triclinic Cu1 H12 N2 O6 Sn1 [P-1] was studied in r2SCAN+rVV10, where its root mean square displacement (RMSD) of Cu along the crystallographic a axis at 298 K equals 0.113 Å, its RMS atomic displacement (Cu, b axis, 298 K) equals 0.120 Å, its u_rms of Cu along c at 298 K equals 0.111 Å, its root mean square displacement (RMSD) of Sn along the crystallographic a axis at 298 K equals 0.093 Å, its RMS atomic displacement (Sn, b axis, 298 K) equals 0.093 Å and its u_rms of Sn along c at 298 K equals 0.101 Å. orthorhombic F5 Fe1 K2 [Pnma] was studied in r2SCAN+U, where its root mean square displacement (RMSD) of F along the crystallographic a axis at 298 K equals 0.156 Å, its RMS atomic displacement (F, b axis, 298 K) equals 0.143 Å and its u_rms of F along c at 298 K equals 0.142 Å. Within r2SCAN+U, monoclinic La2 Ni1 O6 Ti1 [P21/c] is found to have a root mean square displacement (RMSD) of Ti along the crystallographic a axis at 298 K of 0.062 Å, an RMS atomic displacement (Ti, b axis, 298 K) of 0.063 Å, a u_rms of Ti along c at 298 K of 0.062 Å, a root mean square displacement (RMSD) of O along the crystallographic a axis at 298 K of 0.080 Å, an RMS atomic displacement (O, b axis, 298 K) of 0.085 Å and a u_rms of O along c at 298 K of 0.082 Å. Within DFT (r2SCAN), double perovskite Sr2YBiO6 is found to have a root mean square displacement (RMSD) of Sr along the crystallographic a axis at 298 K of 0.087 Å, an RMS atomic displacement (Sr, b axis, 298 K) of 0.086 Å, a u_rms of Sr along c at 298 K of 0.089 Å, a root mean square displacement (RMSD) of Y along the crystallographic a axis at 298 K of 0.065 Å, an RMS atomic displacement (Y, b axis, 298 K) of 0.063 Å and a u_rms of Y along c at 298 K of 0.065 Å. hexagonal Cl1 In1 K6 Te4 [P63mc] was studied in r2SCAN+rVV10, where its u_rms of K along c at 298 K equals 0.183 Å, its square root of the mean-square displacement (MSD) of K along an axis normal to c at 298 K equals 0.171 Å, its u_rms of In along c at 298 K equals 0.151 Å, its square root of the mean-square displacement (MSD) of In along an axis normal to c at 298 K equals 0.119 Å, its u_rms of Te along c at 298 K equals 0.168 Å and its square root of the mean-square displacement (MSD) of Te along an axis normal to c at 298 K equals 0.153 Å. Within DFT (r2SCAN), orthorhombic O7 Re1 Sm3 [Amm2] is found to have a root mean square displacement (RMSD) of Sm along the crystallographic a axis at 298 K of 0.067 Å, an RMS atomic displacement (Sm, b axis, 298 K) of 0.067 Å, a u_rms of Sm along c at 298 K of 0.085 Å, a root mean square displacement (RMSD) of Re along the crystallographic a axis at 298 K of 0.049 Å, an RMS atomic displacement (Re, b axis, 298 K) of 0.057 Å and a u_rms of Re along c at 298 K of 0.072 Å. Within r2SCAN+rVV10, monoclinic Ag2 In2 Se3 Te1 [C2] is found to have a root mean square displacement (RMSD) of Ag along the crystallographic a axis at 298 K of 0.200 Å, an RMS atomic displacement (Ag, b axis, 298 K) of 0.215 Å, a u_rms of Ag along c at 298 K of 0.202 Å, a root mean square displacement (RMSD) of In along the crystallographic a axis at 298 K of 0.135 Å, an RMS atomic displacement (In, b axis, 298 K) of 0.140 Å and a u_rms of In along c at 298 K of 0.141 Å. Nb7Ni6 [R-3m] was studied in DFT (r2SCAN), where its u_rms of Nb along c at 298 K equals 0.065 Å, its square root of the mean-square displacement (MSD) of Nb along an axis normal to c at 298 K equals 0.067 Å, its u_rms of Ni along c at 298 K equals 0.073 Å and its square root of the mean-square displacement (MSD) of Ni along an axis normal to c at 298 K equals 0.067 Å.